The band of the antisymmetric deformation of GeH3 bonded to Ge (mixed with the antisymmetric deformation of GeH3 bonded to Si; 2 modes per cell) at the reacting site after the step Ge2H6(g) → GeH3* + GeH3* (at the two atoms of one dimer (bare Si and bare Ge)) on (001) face of silicon (2×1 structure, rest of the surface covered with H) (cell covering 2.4 square nanometres) was studied in r²SCAN+rVV10 (remark: not checked against measurements; the product may have lower forms), where its infrared intensity per cell for polarization perpendicular to the surface equals 1.6 km/mol.